Simulation summary

## MgO (Fm-3m), Sb migration by the interstitial mechanism, path: the lowest for long-range travel, charge -1
DFT (r2SCAN) results
remark: it may have changed its form; not checked against measurements
diffusion barrier with +2% equibiaxial strain applied in the (001) plane (most favourable orientation): 0.656 eV